{"formula": "YSc4", "sg": "I4/mmm", "xc": "r²SCAN", "Y 4d orbital occupancy per atom": 2.3, "occupied Y 4d band center relative to the Fermi level [eV]": -0.94, "Sc 3d orbital occupancy per atom": 1.8, "occupied Sc 3d band center relative to the Fermi level [eV]": -0.87}
{"formula": "PrOs4Sb12", "sg": "Im-3", "xc": "r²SCAN", "Pr 5d orbital occupancy per atom": 2.1, "occupied Pr 5d band center relative to the Fermi level [eV]": -2.59, "Os 5d orbital occupancy per atom": 7.3, "occupied Os 5d band center relative to the Fermi level [eV]": -1.98, "Sb 5s orbital occupancy per atom": 1.6, "occupied Sb 5s band center relative to the Fermi level [eV]": -9.09}
{"formula": "PtAu₁₄Sn", "sg": "Amm2", "xc": "r²SCAN", "Sn 5p orbital occupancy per atom": 2.8, "occupied Sn 5p band center relative to the Fermi level [eV]": -4.68}
{"formula": "CsPrS2", "sg": "R-3m", "xc": "r2SCAN+rVV10", "Cs 5p orbital occupancy per atom": 6.0, "centre of gravity of the occupied Cs 5p states with respect to the top of the valence band [eV]": -7.71, "Pr 5d orbital occupancy per atom": 1.7, "S 3p orbital occupancy per atom": 4.9, "centre of gravity of the occupied S 3p states with respect to the top of the valence band [eV]": -1.13}
{"formula": "Yb₄Zr₃O₁₂", "sg": "P1", "xc": "r²SCAN", "O 2p orbital occupancy per atom": 4.9, "centre of gravity of the occupied O 2p states with respect to the top of the valence band [eV]": -2.61}
{"formula": "Sc₄MgHf", "sg": "P4/mmm", "xc": "r²SCAN", "Sc 3d orbital occupancy per atom": 1.9, "occupied Sc 3d band center relative to the Fermi level [eV]": -0.94, "Hf 5d orbital occupancy per atom": 3.2, "occupied Hf 5d band center relative to the Fermi level [eV]": -1.12}
{"formula": "YCu6Al5", "sg": "Fddd", "xc": "r²SCAN", "Y 4d orbital occupancy per atom": 2.4, "occupied Y 4d band center relative to the Fermi level [eV]": -2.51, "Cu 3d orbital occupancy per atom": 9.7, "occupied Cu 3d band center relative to the Fermi level [eV]": -3.81, "Al 3p orbital occupancy per atom": 2.6, "occupied Al 3p band center relative to the Fermi level [eV]": -3.81}
{"formula": "LaAc(AsO₄)₂", "sg": "I4̄m2", "xc": "r²SCAN", "La 5d orbital occupancy per atom": 1.0, "centre of gravity of the occupied La 5d states with respect to the top of the valence band [eV]": -2.47, "La 4f orbital occupancy per atom": 0.2, "centre of gravity of the occupied La 4f states with respect to the top of the valence band [eV]": -1.50, "Ac 6d orbital occupancy per atom": 1.0, "centre of gravity of the occupied Ac 6d states with respect to the top of the valence band [eV]": -2.46}